r2SCAN+rVV10 gives the reaction Al-O + H2O → Al-OH + H-O of one molecule with one Al-O bond in MgAl2O4 with an amorphous structure (at one 1.78 Å bond picked as typical, with the attacked Al bonded to 4 O, and the leaving O to 3 Al at angles of 112° and 117° to the bond, with the molecule beside it, before it reacts) (remark: a learned potential made the glass; other bonds change too) an atoms-in-molecules (AIM) charge on the Al undergoing attack of 2.49 e, a leaving O Bader charge of -1.67 e, an AIM charge on the oxygen atom from the reactant molecule of -1.42 e and a net Bader charge on the transferring H of 0.65 e.
HSE06 hybrid DFT predicts that F on O's site in monoclinic ZrO2 (P21/c) (in its lowest form at each charge) (remark: not checked against measurements) has a lowest principal value of the elastic dipole tensor for q = +1, EF = E_VBM (positive = expansive) of -2.7 eV, an intermediate principal component of the defect elastic dipole in charge state +1, Fermi energy at the valence-band maximum, positive for a defect that expands the host of 2.5 eV and a largest principal value of the elastic dipole tensor in charge state +1 with the Fermi level at the VBM (positive for lattice expansion) of 2.8 eV.
r2SCAN with HSE06 band edges gives interstitial aluminum in ferroelectric LiTaO3 (R3c) (remark: a lower state may be missing; the guest may have taken a host atom's site; such peaks were too low in GaN) a PL peak position for radiative hole capture by the +2 charge state of 4.09 eV.
r2SCAN+rVV10 gives the reaction Cl* + H* → HCl(g) (recombinative desorption) at two neighbouring top atoms (Ge-Cl and Ge-H) on otherwise H-covered Si(111) (1.15 nm² cell) (remark: the saddle may be that of another motion) a d(Cl–H) at the TS (bond formed) of 1.29 Å, a TS bond length of the Ge–H bond that is cleaved of 4.62 Å, a TS bond length of the Ge–Cl bond that is cleaved of 2.81 Å and a lower bound on the imaginary frequency of the transition state of 175 cm^-1.